With r²SCAN, we obtain for the (11-1) surface of BaRu3O9 (P21/m) an E<sub>surf</sub> of 0.69 J/m^2.
With r2SCAN+rVV10, we obtain for the (210) face of strontianite (SrCO<sub>3</sub>) an E<sub>surf</sub> of 0.68 J/m^2.
With r²SCAN, we obtain for the (100) face of NaCl-type DySe an E<sub>surf</sub> of 0.49 J/m^2.
With r²SCAN, we obtain for the (104) face of Os<sub>3</sub>PtAl<sub>4</sub> (P4/mmm) an E<sub>surf</sub> of 2.36 J/m^2.
With r²SCAN, we obtain for the (100) face of Sr<sub>16</sub>HfGe<sub>15</sub>O<sub>48</sub> (Fm-3m) an E<sub>surf</sub> of 1.22 J/m^2.
With r²SCAN, we obtain for the (20-1) surface of Sc5GeS5 (C2/m) an E<sub>surf</sub> of 0.68 J/m^2.
Calculations on the (0001) face of Ta<sub>2</sub>V<sub>3</sub>Mn (R-3m) (nonmagnetic calculation) with r²SCAN yield an E<sub>surf</sub> of 3.51 J/m^2.
Calculations on the (301) face of CoIr<sub>8</sub> (I4/mmm) with r²SCAN yield an E<sub>surf</sub> of 2.42 J/m^2.
With r²SCAN, we obtain for the (01-11) face of Sr<sub>17</sub>CaCu<sub>18</sub>P<sub>18</sub> (P-3m1) an E<sub>surf</sub> of 1.05 J/m^2.
With r2SCAN+D4, we obtain for the (10-2) face of Sb<sub>3</sub>AsTe<sub>6</sub> (P2<sub>1</sub>/m) an E<sub>surf</sub> of 0.15 J/m^2.
With r2SCAN+U, we obtain for the (100) surface of Ni17O4(AsO6)2(AsO4)4 (P2/m) an E<sub>surf</sub> of 1.58 J/m^2.
With r2SCAN+rVV10, we obtain for the (100) face of AgSbTe (Pnma) an E<sub>surf</sub> of 0.33 J/m^2.
With r²SCAN, we obtain for the (201) surface of Li2Nb4O11 (C2/c) an E<sub>surf</sub> of 0.92 J/m^2.
With r2SCAN+rVV10, we obtain for the (11-22) face of KZnAs (P6<sub>3</sub>/mmc) an E<sub>surf</sub> of 0.65 J/m^2.
Calculations on the (110) face of Ge<sub>2</sub>SeS (Pmc2<sub>1</sub>) with r2SCAN+rVV10 yield an E<sub>surf</sub> of 0.41 J/m^2.
With r²SCAN, we obtain for the (103) surface of BaPtAuSn2 (P4/nmm) an E<sub>surf</sub> of 0.76 J/m^2.